DFT results

We ran DFT (r2SCAN) on Ir<sub>2</sub>MgLa<sub>2</sub> [C2/c] and found that its worst-axis ρ<sub>0λ</sub> is 49.7 ×10⁻¹⁶ Ω m².
When Au3Sb2Te2 [P-1] is calculated with r²SCAN+rVV10, the worst-axis ρ<sub>0λ</sub> is 56.1 ×10⁻¹⁶ Ω m².
When AuPd<sub>6</sub>V [P4/mmm] is calculated with DFT (r2SCAN), the worst-axis ρ<sub>0λ</sub> is 19.9 ×10⁻¹⁶ Ω m².
When CsCaC<sub>2</sub>O<sub>6</sub> [C2/c] is calculated with DFT (r2SCAN), the worst-axis ρ<sub>0λ</sub> is 233 ×10⁻¹⁶ Ω m² and the spin polarization of the current is -100 %.
We ran DFT (r2SCAN) on GaAuPd<sub>3</sub> [P-1] and found that its worst-axis ρ<sub>0λ</sub> is 13.1 ×10⁻¹⁶ Ω m².
We ran DFT (r2SCAN) on PdIrTi<sub>2</sub> [P4/mmm] and found that its worst-axis ρ<sub>0λ</sub> is 10.5 ×10⁻¹⁶ Ω m².
We ran DFT (r2SCAN) on Zn<sub>4</sub>Au<sub>3</sub>MgCa<sub>2</sub> [P-4m2] and found that its worst-axis ρ<sub>0λ</sub> is 20.5 ×10⁻¹⁶ Ω m².
We ran DFT (r2SCAN) on CuRuLa<sub>2</sub>N [P4/mmm] and found that its worst-axis ρ<sub>0λ</sub> is 18.7 ×10⁻¹⁶ Ω m².
We ran DFT (r2SCAN) on SnPd<sub>2</sub>Sb [Pmma] and found that its worst-axis ρ<sub>0λ</sub> is 13.9 ×10⁻¹⁶ Ω m².
We ran DFT (r2SCAN) on W3RuIr2 [P4/mmm] and found that its worst-axis ρ<sub>0λ</sub> is 16.3 ×10⁻¹⁶ Ω m².
We ran DFT (r2SCAN) on Cu<sub>5</sub>Pt<sub>2</sub>B [Pbam] and found that its worst-axis ρ<sub>0λ</sub> is 12.7 ×10⁻¹⁶ Ω m².
We ran DFT (r2SCAN) on BiRh<sub>4</sub>La<sub>2</sub>Sb<sub>3</sub> [P-4m2] and found that its worst-axis ρ<sub>0λ</sub> is 34.0 ×10⁻¹⁶ Ω m² and its spin polarization of the current is 19 %.